Relaxed structures from a DFT study of Al on Ga's site near the interface of Al2O3 on GaN(0001)

They can include metastable forms and reference structures, such as a clean host or a free molecule. Learned potentials proposed many of the starting structures, and made any amorphous part.

A periodic cell (Al53Ga74H4N75O79, charge +2), relaxed in r2SCAN:
285
Lattice="11.4785 0 0 -0.4415 11.47 0 -0.3313 -0.3754 23.6772" pbc="T T T"
N 7.857 5.501 0.044
N 0.791 10.09 0.037
N 8.735 2.463 0.111
N 2.521 4.007 0.073
N 10.947 4.79 0.116
N 6.535 0.176 0.231
N 0.331 1.691 0.187
N 4.746 6.266 0.169
N 1.681 7.065 0.249
N 6.961 8.557 0.154
N 3.902 9.367 0.184
N 10.039 7.837 0.295
N 9.15 10.895 0.282
Ga 5.151 1.487 0.663
Ga 2.154 2.197 0.689
Ga 7.347 3.743 0.664
Ga 4.304 4.472 0.74
Ga 2.54 10.629 0.731
Ga 8.295 0.738 0.842
Ga 10.471 3.015 0.756
Ga 1.218 5.246 0.786
Ga 9.572 6.01 0.794
Ga 6.55 6.755 0.764
Ga 3.477 7.577 0.807
Ga 0.337 8.361 0.823
Ga 5.663 9.832 0.815
Ga 10.962 11.34 0.786
Ga 8.68 9.091 0.878
N 5.182 1.441 2.664
N 2.11 2.201 2.67
N 10.503 2.974 2.717
N 7.395 3.73 2.675
N 4.304 4.49 2.71
N 1.227 5.265 2.737
N 6.53 6.788 2.731
N 2.539 10.622 2.705
N 10.954 11.376 2.736
N 8.287 0.694 2.775
N 9.614 6.017 2.752
N 3.435 7.564 2.752
N 0.354 8.331 2.765
N 8.724 9.094 2.808
N 5.647 9.856 2.759
Ga 3.431 0.932 3.338
Ga 5.641 3.213 3.325
Ga 6.509 0.185 3.362
Ga 0.354 1.695 3.355
Ga 8.73 2.485 3.364
Ga 2.547 3.973 3.353
Ga 10.944 4.748 3.381
Ga 7.844 5.498 3.355
Ga 4.763 6.271 3.35
Ga 1.672 7.043 3.389
Ga 10.062 7.803 3.386
Ga 6.958 8.568 3.399
Ga 3.869 9.356 3.367
Ga 0.796 10.111 3.395
Ga 9.183 10.886 3.394
N 6.519 0.182 5.313
N 3.421 0.932 5.301
N 0.346 1.689 5.318
N 8.741 2.47 5.322
N 5.643 3.223 5.289
N 2.537 3.982 5.314
N 10.943 4.747 5.337
N 7.85 5.516 5.309
N 4.758 6.289 5.305
N 1.66 7.043 5.341
N 10.065 7.808 5.34
N 6.966 8.588 5.343
N 3.863 9.358 5.322
N 0.783 10.105 5.339
N 9.188 10.882 5.346
Ga 5.181 1.448 5.945
Ga 4.31 4.501 5.923
Ga 6.528 6.797 5.948
Ga 11.392 -0.085 6.003
Ga 8.287 0.684 5.961
Ga 2.1 2.202 5.975
Ga 10.507 2.963 5.981
Ga 7.404 3.739 5.95
Ga 1.222 5.262 5.989
Ga 9.61 6.026 5.967
Ga 3.428 7.568 5.95
Ga 0.343 8.326 5.997
Ga 8.743 9.094 5.974
Ga 5.63 9.872 5.957
Ga 2.537 10.628 5.983
N 8.301 0.662 7.91
N 5.173 1.44 7.888
N 2.098 2.197 7.931
N 10.526 2.943 7.939
N 7.419 3.734 7.896
N 4.316 4.506 7.864
N 9.616 6.021 7.914
N 6.545 6.809 7.889
N 3.428 7.568 7.894
N 8.767 9.086 7.919
N 5.628 9.878 7.9
N 2.493 10.611 7.934
N 1.219 5.261 7.955
N 0.361 8.351 7.953
N -0.481 11.34 7.962
Ga 8.745 2.445 8.547
Ga 5.639 3.225 8.504
Ga 2.575 3.974 8.548
Ga 4.774 6.293 8.491
Ga 6.981 8.611 8.519
Ga 3.858 9.359 8.541
Ga 6.518 0.196 8.556
Ga 3.421 0.916 8.585
Ga 0.355 1.653 8.637
Ga 10.911 4.74 8.588
Ga 7.851 5.524 8.563
Ga 1.677 7.059 8.58
Ga 10.078 7.788 8.592
Al 0.793 10.077 8.609
Ga 9.209 10.872 8.582
N 5.636 3.251 10.422
N 4.786 6.316 10.406
N 6.99 8.666 10.443
N 6.494 0.247 10.494
N 3.403 0.922 10.531
N 8.747 2.445 10.477
N 2.605 3.974 10.5
N 7.819 5.532 10.516
N 10.074 7.75 10.537
N 3.856 9.372 10.472
N 0.805 10.015 10.52
N 9.226 10.881 10.521
N 0.351 1.631 10.622
N 10.878 4.74 10.551
N 1.701 7.028 10.553
Ga 1.225 5.218 11.011
Ga 7.395 3.72 11.054
Ga 4.378 4.555 11.077
Ga 6.512 6.869 11.082
Ga 3.49 7.588 11.094
Ga 8.772 9.11 11.103
Ga 5.63 9.925 11.07
Ga 8.282 0.668 11.184
Ga 5.146 1.52 11.171
Ga 2.126 2.213 11.213
Ga 10.479 2.926 11.156
Ga 2.529 10.607 11.206
Ga 9.539 6.021 11.291
Ga 0.343 8.246 11.257
Ga -0.5 11.265 11.299
H 8.323 0.576 12.714
O 1.107 5.037 12.833
O 6.591 7.395 12.833
O 4.79 1.942 12.933
O 7.322 3.36 12.865
O 4.788 4.784 12.905
O 3.891 7.511 12.883
O 9.08 8.961 12.919
O 5.329 10.009 12.874
O 1.837 2.46 13.037
O 10.398 3.01 13.078
O 9.038 6.13 13.131
O 0.231 7.855 13.148
O -0.239 10.705 13.081
O 2.551 10.829 13.075
Al 5.608 3.309 13.747
Al 8.146 7.675 13.677
Al 0.511 3.602 13.799
Al 5.3 8.398 13.815
Al 8.728 2.91 13.893
Al 4.041 6.07 13.916
Al 0.849 6.388 13.942
Al 4.155 10.913 13.943
Al 10.574 9.202 14.08
Al 1.136 11.133 14.311
Al 2.847 2.398 14.52
O 8.661 1.33 14.736
O -0.277 5.233 14.825
O 2.441 6.199 14.752
Al 9.35 5.739 14.918
O 6.968 8.633 14.851
O 5.546 0.483 15.001
O 4.124 3.601 14.98
O 4.251 9.435 14.969
O 5.089 6.869 15.059
O 9.65 7.63 15.094
O 3.064 0.73 15.189
O 0.429 0.778 15.186
O 6.665 2.984 15.215
O 8.982 4.025 15.185
O 0.708 9.61 15.221
O 9.445 10.254 15.211
Al 10.152 0.511 15.373
O 1.37 3.143 15.352
Al 7.035 1.179 15.588
O 7.537 5.956 15.644
Al 7.962 9.653 15.942
Al 6.506 7.329 16.129
Al 7.46 4.234 16.282
Al 4.512 0.849 16.493
Al 2.437 6.511 16.497
Al 0.629 1.997 16.639
Al -0.139 5.098 16.634
O 7.261 11.108 16.56
Al 4.334 3.971 16.712
Al 4.079 9.176 16.661
O 10.325 1.485 16.828
O 2.607 8.229 16.845
O 0.746 6.563 16.851
Al 0.972 9.067 16.881
O 9.741 5.835 16.959
Al 9.616 7.619 17.022
O 7.969 8.282 17.08
O 6.151 1.456 17.201
O 3.806 2.373 17.258
O 5.913 4.538 17.348
O 5.332 8.068 17.35
O 3.212 5.216 17.409
O 10.756 8.914 17.431
O 0.034 3.594 17.511
O 3.982 10.769 17.461
O 8.496 3.835 17.771
Al 9.533 2.464 18.03
Al 7.137 0.376 18.079
O 1.519 1.412 18.124
O 1.548 9.852 18.466
Al 9.055 5.371 18.696
O 8.485 1.192 18.764
Al 3.269 2.316 18.94
O 9.689 7.225 19.004
Al 5.067 7.685 19.061
Al 10.268 9.323 19.108
Al 1.53 -0.021 19.197
Al 5.881 4.643 19.173
O 5.902 10.804 19.255
O -0.634 11.038 19.298
Al 0.304 3.48 19.381
O 2.133 3.682 19.37
Al 2.918 5.33 19.369
O 4.64 6.017 19.419
O 1.656 6.649 19.446
O 3.743 8.82 19.437
O 8.681 10.132 19.376
Al 4.09 10.661 19.359
O 10.554 2.212 19.492
O 10.691 4.964 19.473
O 3.389 0.609 19.604
Al 1.936 8.452 19.646
Al 9.86 0.513 19.682
O 4.799 3.275 19.654
O 7.519 5.214 19.7
Al -0.208 6.678 19.823
O 6.492 8.101 19.941
Al 7.106 9.695 19.868
O 0.102 8.517 20.082
O 1.573 -0.279 21.137
O 0.525 3.618 21.315
O 3.031 5.15 21.305
O 3.976 10.63 21.331
O 9.322 0.641 21.418
O 6.717 2.079 21.354
Al 5.225 2.943 21.52
O 5.795 4.768 21.541
O 2.03 8.647 21.473
O 3.406 2.291 21.562
O 8.946 3.862 21.581
Al 7.59 5.135 21.627
O 10.783 6.33 21.568
O 7.23 9.764 21.643
Al 3.161 0.463 21.659
O 8.013 6.92 21.732
Al 2.229 3.646 21.843
O 4.827 7.644 21.752
O 10.021 9.268 21.756
Al 0.468 9.592 21.753
Al 8.337 2.138 21.889
Al 10.597 4.526 21.893
Al 6.625 8.072 21.878
Al 4.472 5.899 21.973
Al 3.659 9.006 21.994
Al 9.62 7.532 22.139
Al 8.757 10.484 22.133
H -0.021 1.296 22.842
H 6.236 -0.226 22.886
H 1.347 6.718 22.905
N 3.087 0.513 23.651
N 5.257 2.866 23.657

A periodic cell (Al53Ga74H4N75O79), relaxed in HSE06:
285
Lattice="11.4785 0 0 -0.4415 11.47 0 -0.3313 -0.3754 23.6772" pbc="T T T"
N 7.861 5.5 0.045
N 0.793 10.091 0.04
N 8.741 2.459 0.118
N 2.525 4.007 0.081
N 10.955 4.788 0.128
N 6.539 0.175 0.24
N 0.337 1.691 0.199
N 4.747 6.269 0.173
N 6.962 8.558 0.155
N 3.904 9.367 0.189
N 1.683 7.065 0.259
N 10.045 7.835 0.292
N 9.155 10.892 0.283
Ga 5.159 1.487 0.677
Ga 2.158 2.197 0.707
Ga 7.354 3.741 0.676
Ga 2.545 10.63 0.744
Ga 10.476 3.011 0.776
Ga 4.31 4.472 0.753
Ga 1.225 5.246 0.805
Ga 9.576 6.006 0.805
Ga 6.555 6.753 0.773
Ga 3.48 7.577 0.823
Ga 0.341 8.36 0.836
Ga 5.667 9.831 0.83
Ga 10.965 11.34 0.8
Ga 8.301 0.733 0.855
Ga 8.685 9.086 0.886
N 5.184 1.446 2.668
N 2.113 2.205 2.678
N 10.503 2.976 2.727
N 7.396 3.732 2.678
N 4.306 4.494 2.716
N 1.228 5.267 2.748
N 6.53 6.791 2.734
N 2.54 10.626 2.709
N 10.954 11.378 2.742
N 8.289 0.694 2.782
N 9.613 6.019 2.756
N 3.436 7.567 2.76
N 0.353 8.334 2.77
N 8.724 9.095 2.81
N 5.647 9.858 2.766
Ga 3.432 0.938 3.347
Ga 5.64 3.219 3.334
Ga 6.508 0.189 3.37
Ga 0.354 1.699 3.364
Ga 8.726 2.488 3.373
Ga 2.548 3.98 3.364
Ga 10.942 4.753 3.39
Ga 7.84 5.502 3.362
Ga 4.762 6.277 3.36
Ga 1.671 7.049 3.398
Ga 10.059 7.807 3.394
Ga 6.956 8.572 3.406
Ga 3.867 9.362 3.377
Ga 0.796 10.116 3.403
Ga 9.181 10.887 3.403
N 6.519 0.184 5.319
N 3.423 0.935 5.309
N 0.347 1.691 5.323
N 8.74 2.472 5.329
N 5.643 3.226 5.296
N 2.539 3.986 5.322
N 10.943 4.75 5.343
N 7.849 5.519 5.314
N 4.758 6.292 5.313
N 1.662 7.046 5.347
N 10.065 7.81 5.346
N 6.965 8.59 5.349
N 3.863 9.36 5.329
N 0.784 10.108 5.344
N 9.188 10.883 5.351
Ga 5.186 1.448 5.95
Ga 4.315 4.501 5.927
Ga -0.084 -0.086 6.002
Ga 8.29 0.683 5.963
Ga 2.104 2.203 5.976
Ga 10.509 2.963 5.98
Ga 7.406 3.739 5.953
Ga 1.224 5.263 5.99
Ga 9.612 6.025 5.967
Ga 6.53 6.797 5.951
Ga 3.432 7.568 5.954
Ga 0.346 8.328 5.997
Ga 8.745 9.093 5.975
Ga 5.633 9.872 5.96
Ga 2.54 10.63 5.985
N 8.298 0.668 7.915
N 5.171 1.447 7.896
N 2.096 2.203 7.935
N 10.522 2.947 7.941
N 7.414 3.741 7.902
N 4.312 4.512 7.871
N 9.613 6.026 7.917
N 6.541 6.815 7.895
N 3.426 7.575 7.902
N 8.762 9.091 7.924
N 5.625 9.884 7.906
N 2.491 10.618 7.939
N -0.043 -0.125 7.964
N 1.216 5.269 7.961
N 0.357 8.358 7.956
Ga 8.738 2.454 8.538
Ga 5.633 3.234 8.503
Ga 2.569 3.983 8.542
Ga 4.768 6.301 8.489
Ga 6.974 8.619 8.514
Ga 3.853 9.368 8.538
Ga 6.513 0.203 8.554
Ga 3.416 0.927 8.581
Ga 0.352 1.661 8.627
Ga 10.906 4.748 8.578
Ga 7.845 5.531 8.556
Ga 1.673 7.068 8.574
Ga 10.072 7.797 8.582
Al 0.79 10.086 8.601
Ga 9.203 10.878 8.575
N 5.631 3.258 10.428
N 4.783 6.321 10.411
N 6.988 8.671 10.445
N 6.488 0.252 10.501
N 3.398 0.93 10.536
N 8.741 2.46 10.474
N 2.599 3.981 10.502
N 7.815 5.537 10.518
N 10.071 7.757 10.535
N 3.853 9.379 10.477
N 0.804 10.021 10.519
N 9.218 10.888 10.521
N 0.346 1.638 10.623
N 10.876 4.746 10.552
N 1.699 7.033 10.557
Ga 7.391 3.722 11.047
Ga 1.223 5.221 11.002
Ga 10.475 2.931 11.14
Ga 4.376 4.559 11.07
Ga 6.513 6.874 11.066
Ga 3.492 7.59 11.081
Ga 8.773 9.112 11.086
Ga 5.63 9.926 11.059
Ga 8.283 0.676 11.165
Ga 5.147 1.524 11.162
Ga 2.123 2.219 11.199
Ga 0.342 8.247 11.237
Ga 2.532 10.615 11.193
Ga 9.535 6.025 11.268
Ga -0.502 11.266 11.276
H 8.325 0.64 12.704
O 1.094 5.034 12.833
O 6.588 7.394 12.829
O 4.797 1.939 12.936
O 7.314 3.375 12.871
O 4.76 4.777 12.92
O 3.887 7.512 12.881
O 9.079 8.964 12.915
O 5.33 10 12.874
O 1.839 2.465 13.039
O 10.393 3.009 13.078
O 9.035 6.14 13.131
O -0.236 10.701 13.074
O 2.554 10.837 13.082
O 0.229 7.857 13.153
Al 5.6 3.307 13.742
Al 8.145 7.678 13.658
Al 0.509 3.593 13.785
Al 5.298 8.389 13.801
Al 8.721 2.908 13.882
Al 4.032 6.079 13.912
Al 0.836 6.383 13.934
Al 4.161 10.897 13.935
Al 10.575 9.205 14.057
Al 1.13 11.135 14.297
Al 2.839 2.399 14.523
O 8.655 1.336 14.747
O -0.289 5.24 14.826
O 2.43 6.203 14.754
O 6.971 8.625 14.847
Al 9.337 5.743 14.91
O 5.532 0.472 15.006
O 4.12 3.582 15.001
O 4.253 9.425 14.97
O 5.086 6.87 15.054
O 9.643 7.627 15.1
O 3.045 0.745 15.213
O 0.418 0.782 15.165
O 6.655 2.979 15.221
O 8.971 4.027 15.176
O 0.708 9.626 15.229
O 9.448 10.251 15.203
Al 10.145 0.507 15.361
O 1.352 3.143 15.353
Al 7.023 1.174 15.581
O 7.526 5.947 15.662
Al 7.971 9.641 15.929
Al 6.503 7.329 16.118
Al 7.463 4.225 16.286
Al 4.502 0.84 16.495
Al 2.423 6.491 16.503
O 7.263 11.094 16.544
Al 0.626 1.975 16.63
Al -0.161 5.069 16.628
Al 4.345 3.955 16.728
Al 4.07 9.159 16.658
O 10.331 1.449 16.83
O 2.586 8.218 16.839
O 0.749 6.499 16.893
Al 0.973 9.093 16.884
O 9.73 5.827 16.958
Al 9.616 7.61 17.019
O 7.97 8.281 17.076
O 6.152 1.432 17.197
O 3.818 2.362 17.29
O 5.327 8.057 17.348
O 5.921 4.515 17.371
O 3.231 5.214 17.41
O 10.765 8.901 17.435
O -0.007 3.559 17.506
O 3.976 10.753 17.458
O 8.508 3.821 17.769
Al 9.564 2.46 18.02
Al 7.152 0.359 18.064
O 1.502 1.394 18.117
O 1.547 9.853 18.471
O 8.499 1.182 18.745
Al 9.061 5.358 18.696
Al 3.302 2.324 18.977
O 9.694 7.218 18.998
Al 5.067 7.684 19.064
Al 10.272 9.31 19.116
Al 1.529 -0.021 19.203
Al 5.89 4.641 19.197
O 5.907 10.797 19.245
O -0.635 11.025 19.313
Al 0.308 3.473 19.382
O 2.133 3.679 19.352
O 10.706 4.962 19.448
Al 2.928 5.323 19.374
O 4.647 6.016 19.417
O 3.74 8.817 19.423
O 8.681 10.121 19.369
Al 4.088 10.655 19.355
O 10.559 2.202 19.499
O 1.67 6.646 19.461
O 3.389 0.604 19.599
Al 9.858 0.506 19.682
O 4.805 3.28 19.677
O 7.534 5.202 19.707
Al 1.935 8.45 19.651
Al -0.202 6.667 19.814
O 6.486 8.105 19.945
Al 7.109 9.693 19.873
O 0.107 8.503 20.081
O 1.578 -0.28 21.137
O 0.535 3.63 21.311
O 3.047 5.136 21.303
O 3.972 10.624 21.323
O 9.314 0.634 21.413
O 6.731 2.105 21.355
O 5.803 4.78 21.538
O 2.033 8.654 21.47
O 3.402 2.286 21.551
Al 5.237 2.951 21.562
O 8.962 3.861 21.591
O 10.774 6.318 21.556
O 7.239 9.76 21.641
Al 3.16 0.457 21.677
Al 7.6 5.132 21.654
O 8.015 6.923 21.73
O 4.824 7.645 21.749
O 10.027 9.264 21.747
Al 0.473 9.596 21.768
Al 8.344 2.139 21.909
Al 2.234 3.646 21.866
Al 10.607 4.522 21.921
Al 6.627 8.071 21.894
Al 4.475 5.899 21.989
Al 3.658 9.007 22.009
Al 9.624 7.527 22.144
Al 8.763 10.479 22.141
H 6.244 -0.232 22.898
H -0.017 1.296 22.858
H 1.349 6.717 22.918
N 3.092 0.515 23.655
N 5.258 2.869 23.658

A periodic cell (Al53Ga74H4N75O79, charge -1, net moment 1 μB), relaxed in HSE06:
285
Lattice="11.4785 0 0 -0.4415 11.47 0 -0.3313 -0.3754 23.6772" pbc="T T T"
N 7.864 5.5 0.033
N 0.795 10.09 0.029
N 8.744 2.459 0.109
N 2.527 4.007 0.075
N 10.958 4.788 0.122
N 6.964 8.558 0.147
N 6.541 0.175 0.231
N 0.338 1.69 0.189
N 4.749 6.269 0.164
N 3.907 9.368 0.183
N 1.686 7.065 0.251
N 10.047 7.836 0.283
N 9.158 10.891 0.276
Ga 5.161 1.487 0.673
Ga 2.16 2.195 0.704
Ga 7.357 3.741 0.673
Ga 4.313 4.472 0.75
Ga 2.546 10.63 0.741
Ga 10.478 3.011 0.773
Ga 1.228 5.246 0.804
Ga 9.579 6.007 0.802
Ga 6.558 6.753 0.77
Ga 3.482 7.577 0.821
Ga 0.344 8.36 0.832
Ga 5.67 9.832 0.828
Ga 10.968 11.341 0.797
Ga 8.303 0.733 0.852
Ga 8.687 9.086 0.883
N 5.186 1.447 2.661
N 2.114 2.205 2.672
N 10.504 2.976 2.721
N 7.396 3.733 2.67
N 4.308 4.494 2.709
N 1.229 5.268 2.743
N 9.614 6.02 2.75
N 6.532 6.791 2.728
N 2.542 10.627 2.703
N 10.955 11.378 2.737
N 8.29 0.694 2.776
N 3.438 7.568 2.755
N 0.355 8.335 2.765
N 8.725 9.095 2.805
N 5.649 9.858 2.762
Ga 3.433 0.939 3.346
Ga 5.641 3.219 3.334
Ga 6.509 0.189 3.369
Ga 0.355 1.699 3.363
Ga 8.727 2.488 3.372
Ga 2.55 3.98 3.362
Ga 10.943 4.753 3.389
Ga 7.842 5.502 3.361
Ga 4.764 6.276 3.359
Ga 1.673 7.049 3.398
Ga 10.061 7.807 3.394
Ga 6.958 8.572 3.406
Ga 3.869 9.362 3.376
Ga 0.797 10.116 3.402
Ga 9.183 10.887 3.402
N 6.52 0.183 5.319
N 3.425 0.934 5.308
N 0.349 1.69 5.322
N 8.741 2.471 5.327
N 5.644 3.225 5.295
N 2.541 3.985 5.32
N 10.944 4.749 5.342
N 7.85 5.518 5.313
N 4.76 6.291 5.312
N 1.663 7.047 5.346
N 10.066 7.81 5.345
N 6.967 8.589 5.348
N 3.865 9.36 5.329
N 0.786 10.107 5.342
N 9.189 10.882 5.351
Ga 4.316 4.5 5.929
Ga -0.083 -0.086 6.003
Ga 8.291 0.682 5.965
Ga 5.188 1.448 5.951
Ga 2.106 2.203 5.976
Ga 10.51 2.962 5.98
Ga 7.407 3.739 5.954
Ga 1.226 5.263 5.989
Ga 9.613 6.024 5.968
Ga 6.531 6.796 5.953
Ga 3.433 7.568 5.955
Ga 0.347 8.327 5.997
Ga 8.746 9.092 5.977
Ga 5.634 9.871 5.962
Ga 2.541 10.629 5.985
N 8.298 0.668 7.92
N 5.172 1.447 7.901
N 2.097 2.203 7.938
N 10.521 2.947 7.943
N 7.413 3.741 7.906
N 4.313 4.512 7.875
N 9.613 6.026 7.92
N 6.54 6.815 7.899
N 3.426 7.575 7.905
N 8.762 9.092 7.927
N 5.624 9.885 7.911
N 2.491 10.617 7.943
N -0.043 -0.125 7.967
N 1.216 5.269 7.963
N 0.357 8.359 7.959
Ga 8.738 2.454 8.539
Ga 5.632 3.234 8.506
Ga 2.569 3.983 8.544
Ga 4.768 6.301 8.491
Ga 6.974 8.619 8.515
Ga 3.853 9.367 8.54
Ga 6.513 0.203 8.558
Ga 3.416 0.926 8.582
Ga 0.353 1.661 8.628
Ga 10.908 4.747 8.58
Ga 7.846 5.532 8.558
Ga 1.673 7.067 8.575
Ga 10.073 7.796 8.583
Al 0.79 10.086 8.602
Ga 9.204 10.878 8.576
N 5.631 3.257 10.436
N 4.783 6.321 10.416
N 6.988 8.67 10.45
N 6.488 0.252 10.509
N 3.4 0.929 10.542
N 8.741 2.458 10.479
N 2.601 3.979 10.509
N 7.815 5.536 10.523
N 10.071 7.756 10.541
N 3.853 9.377 10.484
N 0.805 10.021 10.523
N 9.218 10.887 10.525
N 0.346 1.636 10.629
N 10.875 4.745 10.558
N 1.699 7.031 10.564
Ga 7.392 3.721 11.05
Ga 1.223 5.218 11.003
Ga 10.476 2.93 11.141
Ga 4.376 4.559 11.073
Ga 6.513 6.874 11.066
Ga 3.49 7.588 11.084
Ga 8.774 9.111 11.086
Ga 5.63 9.926 11.059
Ga 8.284 0.675 11.166
Ga 5.145 1.525 11.169
Ga 2.122 2.217 11.2
Ga 0.342 8.246 11.239
Ga 2.532 10.615 11.194
Ga 9.536 6.023 11.271
Ga -0.502 11.265 11.277
H 8.328 0.636 12.707
O 1.095 5.03 12.839
O 6.584 7.392 12.833
O 4.789 1.946 12.946
O 7.312 3.373 12.877
O 4.761 4.78 12.927
O 3.884 7.512 12.888
O 9.075 8.964 12.92
O 5.332 9.996 12.879
O 1.838 2.46 13.044
O 10.393 3.006 13.085
O 9.028 6.14 13.14
O -0.237 10.697 13.078
O 2.556 10.839 13.091
O 0.226 7.858 13.163
Al 5.599 3.312 13.746
Al 8.141 7.677 13.656
Al 0.511 3.586 13.784
Al 5.296 8.384 13.802
Al 8.723 2.907 13.882
Al 4.027 6.078 13.917
Al 0.832 6.38 13.934
Al 4.164 10.888 13.936
Al 10.573 9.203 14.055
Al 1.128 11.139 14.295
Al 2.843 2.401 14.522
O 8.649 1.337 14.752
O -0.295 5.242 14.829
O 2.424 6.204 14.76
Al 9.333 5.743 14.913
O 6.969 8.622 14.851
O 5.525 0.469 15.009
O 4.118 3.587 15.009
O 4.251 9.419 14.974
O 5.083 6.867 15.059
O 9.643 7.628 15.107
O 0.411 0.788 15.154
O 3.037 0.753 15.227
O 6.647 2.979 15.229
O 8.967 4.025 15.18
O 0.71 9.636 15.235
O 9.446 10.249 15.206
Al 10.141 0.504 15.356
O 1.352 3.145 15.358
Al 7.017 1.174 15.582
O 7.522 5.943 15.669
Al 7.97 9.638 15.931
Al 6.501 7.326 16.12
Al 7.461 4.222 16.292
Al 4.494 0.84 16.498
Al 2.416 6.485 16.509
O 7.258 11.091 16.542
Al 0.625 1.964 16.623
Al -0.169 5.057 16.627
Al 4.348 3.954 16.734
Al 4.065 9.153 16.661
O 10.33 1.431 16.832
O 2.576 8.214 16.841
O 0.749 6.473 16.916
Al 0.974 9.109 16.888
O 9.725 5.826 16.958
Al 9.617 7.61 17.02
O 7.971 8.279 17.078
O 6.149 1.427 17.199
O 3.82 2.364 17.3
O 5.325 8.055 17.348
O 5.924 4.513 17.38
O 3.237 5.216 17.413
O 10.769 8.898 17.436
O -0.031 3.543 17.501
O 3.973 10.75 17.456
O 8.511 3.817 17.77
Al 9.578 2.462 18.014
Al 7.156 0.36 18.064
O 1.492 1.385 18.107
O 1.551 9.858 18.471
O 8.502 1.186 18.739
Al 9.064 5.356 18.693
Al 3.32 2.331 18.993
O 9.697 7.22 18.996
Al 5.068 7.683 19.065
Al 10.27 9.304 19.119
Al 1.527 -0.018 19.202
Al 5.895 4.645 19.207
O 5.907 10.797 19.241
O 2.134 3.678 19.339
O -0.635 11.019 19.314
Al 0.31 3.469 19.38
O 10.713 4.962 19.433
Al 2.93 5.322 19.372
O 4.649 6.016 19.416
O 3.741 8.817 19.412
O 8.678 10.121 19.351
Al 4.088 10.655 19.352
O 10.563 2.197 19.5
O 1.678 6.646 19.462
O 3.392 0.605 19.591
Al 1.939 8.45 19.647
Al 9.857 0.504 19.675
O 4.812 3.281 19.679
O 7.541 5.207 19.703
Al -0.196 6.665 19.807
O 6.491 8.104 19.937
Al 7.111 9.692 19.867
O 0.113 8.499 20.073
O 1.581 -0.279 21.128
O 6.737 2.107 21.341
O 0.539 3.635 21.302
O 3.052 5.132 21.295
O 3.973 10.623 21.312
O 9.312 0.631 21.404
O 3.399 2.286 21.534
O 5.809 4.783 21.523
O 10.776 6.316 21.545
O 2.038 8.658 21.463
Al 5.243 2.951 21.568
O 8.968 3.861 21.581
O 7.242 9.76 21.632
Al 3.161 0.457 21.675
Al 7.607 5.134 21.656
O 8.019 6.926 21.72
O 4.825 7.646 21.736
O 10.026 9.264 21.729
Al 0.476 9.597 21.764
Al 8.348 2.139 21.903
Al 2.235 3.646 21.867
Al 10.61 4.522 21.922
Al 6.63 8.072 21.891
Al 4.478 5.899 21.983
Al 3.661 9.008 22.009
Al 9.628 7.527 22.138
Al 8.765 10.479 22.138
H -0.015 1.295 22.848
H 6.246 -0.232 22.889
H 1.352 6.716 22.91
N 3.094 0.514 23.643
N 5.259 2.87 23.642
